Pt5Y3Si (Imma)
functional: r2SCAN
computed bandgap energy: 0.00 eV

MoUCsO6 (Imma)
functional: r2SCAN+U
modulus of the Mo atomic spin moment with SO coupling: 0.51 μ_B
total spin magnetic moment with spin-orbit coupling: 0.99 μB per formula unit

Tm2DyRb3O6 (C2/m)
functional: r2SCAN shifted to the HSE06 gap
remark: 4f levels left out
direct-transition absorption onset at α = 1 × 10⁴ cm⁻¹: 5.32 eV
computed absorption onset energy minus bandgap: 0.19 eV
direct-transition absorption onset at α = 10 × 10⁴ cm⁻¹: 5.61 eV
α_direct at λ = 589 nm: 0.00 per μm
maximum theoretical PV efficiency for a 0.5-micrometer-thick absorber (direct absorption only): 0.0 %

HgPt (P4/mmm)
functional: r2SCAN
ε″ (interband, 3 eV): 11
ε″ (interband, 5 eV): 9.5

GaHf (Cmcm)
functional: r2SCAN
average Bader charge of Hf: 1.37 e
average Bader charge of Ga: -1.37 e

USe2Br (Cmcm)
functional: r2SCAN+rVV10
DOS at EF with SOC: 0.42 per eV per atom

Nd5Ge3C (P63/mcm)
functional: r2SCAN
intensity reflection coefficient at 450 nm: 40 %
intensity reflection coefficient at 550 nm: 45 %
intensity reflection coefficient at 633 nm: 44 %
intensity reflection coefficient at 650 nm: 44 %

Tl3NaSb2Te6 (C2/m)
functional: r2SCAN+rVV10
Tl 6s orbital occupancy per atom: 1.7
thallium 6s band centre (filled states only, Fermi level at zero): -5.12 eV
Tl 6p orbital occupancy per atom: 1.4
Sb 5s orbital occupancy per atom: 1.9
antimony 5s band centre (filled states only, Fermi level at zero): -8.80 eV
Sb 5p orbital occupancy per atom: 2.7

Zn2Ga (Cmcm)
functional: r2SCAN
bare Drude plasma energy: 10.05 eV
lowest principal unscreened plasma frequency: 7.79 eV
lowest plasmon energy: 12.92 eV
−ε1/ε2 at 633 nm: 0.79
fraction of incident sunlight absorbed by an opaque specimen: 14 %
visible transmittance T_vis at a film thickness of 10 nm: 8 %

PdAgO3 (Cmmm)
functional: r2SCAN
Drude plasma frequency: 1.74 eV
root-mean-square Fermi velocity: 1.79 ×10⁵ m/s
product of electrical resistivity ρ and carrier mean free path λ: 32.0 ×10⁻¹⁶ Ω m²
smallest intraband plasma frequency: 1.33 eV
highest plasma frequency ωp in any direction: 2.04 eV
ρλ along the most favorable axis: 25.4 ×10⁻¹⁶ Ω m²

Pt3Zr2 (Cmcm)
functional: r2SCAN
Drude plasma frequency: 3.49 eV
root-mean-square Fermi velocity: 4.07 ×10⁵ m/s
product of electrical resistivity ρ and carrier mean free path λ: 18.0 ×10⁻¹⁶ Ω m²
smallest intraband plasma frequency: 3.33 eV
highest plasma frequency ωp in any direction: 3.67 eV
ρλ along the most favorable axis: 16.3 ×10⁻¹⁶ Ω m²

Li13Si4 (Pbam)
functional: r2SCAN
average Bader volume of Li: 4.0 Å³
average Bader volume of Si: 53.4 Å³